DFT results

| formula | space group | method | result |
|---|---|---|---|
| RbTl4F12 | Im-3m, no. 229 | DFT (r2SCAN) | unscreened plasma energy of free electrons 2.70 eV; lowest plasmon 1.72 eV; interband onset 4.63 eV; width of clear window above plasmon 2.91 eV; sunlight absorbed by an opaque piece 59 %; daylight through a 10 nm film 99 % |
| MnSb4Se7 | Cm, no. 8 | r2SCAN+rVV10 | electrons per atom (filled shells, Mn 3d) 5.3; band centre from the valence band top (filled shells, Mn 3d) -3.16 eV; electrons per atom (filled shells, Sb 5s) 1.9; band centre from the valence band top (filled shells, Sb 5s) -8.68 eV; electrons per atom (filled shells, Sb 5p) 2.5; electrons per atom (filled shells, Se 4p) 4.6 |
| RbLaTiS4 | P21/m | r2SCAN+SOC | valence spin splitting 0.00 meV; valence spin splitting coefficient α 0.00 eV Å; conduction spin splitting 0.00 meV; conduction spin splitting coefficient α 0.00 eV Å |
| ScNbCo2Bi2 | Pmn2_1, no. 31 | DFT (r2SCAN) | gap slope with pressure 3.2 meV/GPa; calculated gap slope with log volume -0.40 eV; calculated least direct gap slope with log volume -0.56 eV; hydrostatic bulk modulus 125 GPa |